PBE+D3(BJ) predicts that a sheet of Si6As5P (remark: doubtful: it includes the strain energy of another functional's geometry) has a ΔE_mix vs. isostructural 2D SiP and 2D SiAs of 2.963 meV per atom.

LDA predicts that an ultrathin sheet of Si3AsP2 (remark: doubtful: it includes the strain energy of another functional's geometry) has a ΔE_mix vs. isostructural 2D SiP and 2D SiAs of 4.548 meV per atom.

HSE06 predicts that an ultrathin sheet of Si3As2P (remark: doubtful: it includes the strain energy of another functional's geometry) has a ΔE_mix vs. isostructural 2D SiP and 2D SiAs of 5.025 meV per atom.